Simulation summary

Mg3YZn4 (P4/mmm, No. 123) was studied in HSE06 hybrid DFT (remark: doubtful: it includes the strain energy of another functional's geometry), where its formation energy per atom equals -0.18 eV per atom.
IrO4Pd (Cmmm, No. 65) ((001) biaxial strain, ε = +1.5%) was studied in GGA-PBEsol, where its calculated energy band gap equals 0.00 eV.
Within SevenNet-0 (machine-learned potential), Cu2MgSeSiTe3 (Cm, No. 8) is found to have a formation energy per atom of -0.35 eV per atom.
CdF4Tl2 (I4/mmm, No. 139) was studied in EV93 (remark: doubtful), where its hole effective mass (harmonic mean over directions) equals 1.767 m_0.
Within r2SCAN meta-GGA, O8Sr6Zr (Fm-3m, No. 225) is found to have a V/N of 17.4 Å3/atom.
Within vdW-DF3-opt2, Ge3Si3Sn2 (Cm, No. 8) is found to have a V/N of 24.5 Å3/atom.
Within r2SCAN meta-GGA, LaCr2Ge2C (P4/mmm) is found to have a calculated energy band gap of 0.00 eV.
Within GGA-PBEsol, C4GePb2Si2Sn (P1, No. 1) (under uniaxial strain of +1% in the [001] direction) is found to have a min. optical phonon freq. at Γ (imag. as negative) of 84.25 cm^-1.